{"compound": "chlorine segregated at the Cu(111)∥Mo(110) coincidence interface", "system": "solute on the most compressed Cu position, 1 solute per 1.11 nm² of interface area, 10:8 surface unit-cell matching, 5.3° relative rotation, Mo strains 0.3% and -1.7%", "method": "r2SCAN", "remark": "not checked against measurements; an idealized interface, with no sites tried inside the Mo", "segregation energy from a substitutional site in bulk Cu (negative if bound) [eV]": -0.07}
{"compound": "H–Ge(100)(2×1) with one Ge–H bond per dimer atom", "system": "surface Ge atom (bonded to H and 2 Ge, and to N of the adsorbate; level with the adsorbate-free surface's top heavy atom) beside reacted NF3 (split into F2N (on Ge) and F (on Ge)), at a coverage of 0.78/nm²", "method": "PBEsol ΔSCF on r²SCAN+rVV10 geometries", "remark": "a 3p hole stands in for the 3d one; other products may be lower", "core-level Ge 3d5/2 binding energy (from the vacuum level of the adsorbate-free surface, calibrated to one measured line) [eV]": 34.12, "core-level Ge 3d5/2 binding-energy shift (relative to the substrate's own line) [eV]": 0.41}
{"compound": "amorphous InGaZnO4 with 6.9 OH per nm²", "system": "band of the O-H stretch of OH bonded to Ga and In (mixed with the O-H stretch of OH bonded to two Zn; one mode per cell) at the reacting site after the step O-H* + O-SiH3* → (O)2SiH2* + H2 (earlier: SiH3(NiPr2) binds at O-H and loses NiPr2 as HNiPr2), 1.2 nm² cell", "method": "PBEsol", "remark": "not checked against measurements; one small patch, and a learned potential made the glass; the product may have lower forms", "infrared intensity (per cell, field normal to the surface) [km/mol]": 13}
{"compound": "a bilayer of SnSSe (S-Sn-Se from the bottom) on HfSe2 in AbC AcB stacking", "system": "sites lettered from the bottom, anions in capitals, strained to a common lattice", "method": "HSE06-D3(BJ) on r²SCAN+rVV10 geometries", "remark": "not checked against measurements", "electrostatic potential step (vacuum above minus below) [mV]": 310.7}
{"compound": "α-cristobalite SiO2 (101) with silanol number α_OH = 4.9 nm⁻² (single silanols)", "system": "Sn atom (in C6H18SbSi2Sn; bonded to Sb, and to O of the surface) of the adsorbed product of the step O-SnCl* + Sb(SiMe3)3 → O-Sn(Sb(SiMe3)2)* + SiMe3Cl (earlier: SnCl2 binds at O-H and loses Cl as HCl), at a coverage of 0.61/nm²", "method": "r²SCAN on r²SCAN+rVV10 geometries", "remark": "the product may have lower forms", "Bader charge of Sn (ground state) [e]": 0.93}
{"compound": "zincblende ZnS(110) surface with one H2S adsorbed per surface Zn atom and 1/3 of the molecules dissociated to SH + H", "system": "band of the torsion of SH bonded to Zn (mixed with the torsion of SH2 bonded to Zn; one mode per cell) at the reacting site before the step S-H* + MoO2Cl2 → S-MoO2Cl* + HCl, cell area 1.2 nm²", "method": "r²SCAN+rVV10", "remark": "not checked against measurements; less sure, as it couples to atoms that were held", "infrared intensity (per cell, field normal to the surface) [km/mol]": 0.0}
{"compound": "β-Ga2O3", "space_group": "C2/m", "system": "Si on Ga's site next to Ti on Ga's site, charge +1, spin 1/2, on the Ga site with 4 O at a mean 1.84 Å and the Ga site with 6 O at a mean 2.00 Å, about Cs symmetry, nucleus: Si with 4 O at 1.64 to 1.65 Å, part of the defect, 3.31 Å from the atom with the most spin", "method": "PBEsol on HSE06 geometries", "remark": "the isotropic part lacks core polarization", "isotropic ²⁹Si hyperfine coupling a [MHz]": -5.17, "axial ²⁹Si hyperfine coupling b (A∥ = a + 2b) [MHz]": -0.30}
{"compound": "amorphous In-Ga-O with In:Ga = 3:1", "system": "In atom (neighbours O at 2.00, 2.04, 2.10 and 2.14 Å; nearest metal Ga at 3.25 Å; 2.12 Å from the defect) at an O vacancy (charge +2; the missing O was bonded to 3 In and 1 Ga; nearest metals In at 2.1 Å, In at 2.2 Å, In at 2.6 Å, Ga at 2.6 Å and In at 3.6 Å)", "method": "r²SCAN ΔSCF", "remark": "not checked against measurements; a learned potential made the glass; without the cell's charged background, about 0.2 eV higher per unit of positive charge", "core-level In 3d binding-energy shift (relative to its element's mean in the defect-free film) [eV]": 0.46}
{"compound": "reaction Ru(hfac)2(CO)2* → Ru(hfac)(CO)2* + hfac* on Ru(0001) precovered with 23.9 B per nm²", "system": "1.59 nm² cell, hfac: hexafluoroacetylacetonate", "method": "r²SCAN+rVV10//rev-vdW-DF2", "remark": "the same calculation in rev-vdW-DF2 missed its lab check on clean surfaces' barriers; the surface itself rearranges; the search may have missed a lower arrangement of the layer; only an estimate, as no saddle converged", "activation barrier from the adsorbed reactant [eV]": 1.15, "energy of the transition state relative to the gas-phase reactant [eV]": -0.21}
{"compound": "amorphous Ga-Zn-O with Ga:Zn = 5:1", "system": "Ga atom (bonded to 4 O; 3.34 Å from the defect) at an O vacancy holding two H (charge 0; as two H on metals; the missing O was bonded to 2 Ga and 1 Zn; nearest metals Ga at 1.7 Å, Ga at 1.9 Å, Zn at 2.0 Å, Ga at 3.0 Å and Ga at 3.2 Å)", "method": "r2SCAN", "remark": "not checked against measurements; a learned potential made the glass; with the core hole its sign may differ", "initial-state Ga 1s binding-energy shift (relative to its element's mean in the defect-free film) [eV]": -0.18, "initial-state Ga 1s binding-energy shift (relative to the same atom without the defect) [eV]": 0.06}
{"compound": "isolated Ti adatom on strained Rh(111) (in-plane ε_xx = ε_yy = −1.5%)", "method": "r²SCAN+rVV10", "remark": "not checked against measurements; the slab's magnetism may be an artefact", "hopping diffusion barrier in the easiest direction [eV]": 0.295}
{"compound": "near-interfacial V_O defect with one N atom added, a-Al2O3 on a-InGaZnO4", "system": "2.4 angstroms inside the InGaZnO4 (amorphous) from interface 1", "method": "HSE06", "remark": "one site in one model; a nearby site is lower; a lower state of another sort isn't counted; a lower structure may be missing; includes a wider rearrangement of the stack; not checked against measurements", "binding energy (positive if bound) relative to a free N atom (Fermi level at the VBM of amorphous InGaZnO4) [eV]": 10.10, "binding energy (positive if bound) relative to a free N atom (Fermi level at mid-gap of amorphous InGaZnO4) [eV]": 6.16}